First-principles data

## Al₂CoCr (space group P4/mmm)
GGA-PBEsol results
shear modulus: 86 GPa
Young's modulus: 215 GPa

## LaNiB (space group P63/mmc)
r²SCAN results
net magnetic moment: 0.00 μB per atom